compound	case	functional	remark	initial-state Zn 1s binding-energy shift (relative to its element's mean in the defect-free film) [eV]	initial-state Zn 1s binding-energy shift (relative to the same atom without the defect) [eV]
amorphous Ga-Zn mixed oxide with a molar Ga-to-Zn ratio of 1:5	Zn atom (bonded to 5 O; 3.12 Å from the defect) at an O vacancy (charge 0; the missing O was bonded to 4 Zn; nearest metals Zn at 1.6 Å, Zn at 1.7 Å, Zn at 1.9 Å, Zn at 2.4 Å and Zn at 3.1 Å)	DFT (r2SCAN)	not checked against measurements; a learned potential made the glass; with the core hole its sign may differ	-0.28	-0.08
In-Ga-Zn oxide (amorphous, 1:1:4 metal atomic ratio)	Zn atom (bonded to 4 O; 2.90 Å from the defect) at an O vacancy with one H 2.9 Å away (charge -1; as H on metal; the missing O was bonded to 4 Zn; the metals nearest to the vacant site are Zn at 1.1 Å, Zn at 1.6 Å, Zn at 2.2 Å, Zn at 3.2 Å and Zn at 3.3 Å)	DFT (r2SCAN)	not checked against measurements; a learned potential made the glass; metals trap two of the electrons, and in HSE06 such forms are almost never as stable as charge +1; includes a lasting rearrangement of the glass; without the cell's charged background, about 0.2 eV higher per unit of positive charge; with the core hole its sign may differ	0.10	-0.17
amorphous Ga-Zn mixed oxide with a molar Ga-to-Zn ratio of 2:1	Zn atom (with a share of the trapped electrons; neighbours O at 1.96, 2.00 and 2.05 Å; nearest metal Ga at 2.49 Å; 1.58 Å from the defect) at an O vacancy (charge 0; the missing O was bonded to 2 Ga and 1 Zn; nearest metals Ga at 1.5 Å, Ga at 1.6 Å, Zn at 1.6 Å, Zn at 3.7 Å and Ga at 3.8 Å)	DFT (r2SCAN)	not checked against measurements; a learned potential made the glass; with the core hole its sign may differ	1.10	1.19
amorphous Ga-Zn mixed oxide with a molar Ga-to-Zn ratio of 1:2	Zn atom (bonded to 4 O; 3.67 Å from the defect) at an O vacancy (charge +2; the missing O was bonded to 1 Ga and 3 Zn; nearest metals Zn at 2.1 Å, Ga at 2.3 Å, Zn at 2.5 Å, Zn at 2.7 Å and Zn at 2.9 Å)	DFT (r2SCAN)	not checked against measurements; a learned potential made the glass; includes a lasting rearrangement of the glass; without the cell's charged background, about 0.2 eV higher per unit of positive charge; with the core hole its sign may differ	0.49	0.22
amorphous In-Zn oxide (In:Zn = 1:3)	Zn atom (bonded to 4 O; 3.71 Å from the defect) at an O vacancy (charge +2; the missing O was bonded to 1 In and 3 Zn; nearest metals Zn at 2.4 Å, In at 2.4 Å, Zn at 2.5 Å, Zn at 2.7 Å and Zn at 2.9 Å)	DFT (r2SCAN)	not checked against measurements; a learned potential made the glass; without the cell's charged background, about 0.2 eV higher per unit of positive charge; with the core hole its sign may differ	-0.20	0.12
amorphous In-Ga-Zn oxide (In:Ga:Zn = 1:1:2)	Zn atom (bonded to 4 O; 3.39 Å from the defect) at an O vacancy holding two H (charge 0; as two H on metals; the missing O was bonded to 1 In, 1 Ga and 2 Zn; nearest metals In at 2.1 Å, Zn at 2.1 Å, Zn at 2.1 Å, Ga at 2.5 Å and Zn at 3.4 Å)	DFT (r2SCAN)	not checked against measurements; a learned potential made the glass; with the core hole its sign may differ	0.30	0.17
In-Ga-Zn oxide (amorphous, 1:3:2 metal atomic ratio)	Zn atom (bonded to 4 O and 1 H; to 4 O without the defect; 1.81 Å from the defect) at interstitial H (charge -1; as H on metal; nearest metals Ga at 1.8 Å, Zn at 1.8 Å, Zn at 2.8 Å, In at 2.9 Å and Ga at 3.1 Å)	DFT (r2SCAN)	not checked against measurements; a learned potential made the glass; usually not the lowest form at this charge; without the cell's charged background, about 0.2 eV higher per unit of positive charge; with the core hole its sign may differ	0.35	0.11
amorphous InGaZnO4	Zn atom (bonded to 4 O; 2.34 Å from the defect) at an O vacancy with one H 2.3 Å away (charge -1; as H on metal; the missing O was bonded to 1 In and 2 Ga; the metals nearest to the vacant site are Ga at 1.5 Å, Zn at 1.6 Å, Zn at 2.3 Å, Ga at 2.5 Å and Ga at 3.0 Å)	DFT (r2SCAN)	not checked against measurements; a learned potential made the glass; metals trap two of the electrons, and in HSE06 such forms are almost never as stable as charge +1; without the cell's charged background, about 0.2 eV higher per unit of positive charge; with the core hole its sign may differ	0.65	0.27